Compound  Theory  Smallest cross-interface atomic separation [angstrom]  Interface dipole (ID) [eV]
Pm(0001)/YVO4(100) stack  r2SCAN+rVV10  2.36  -1.07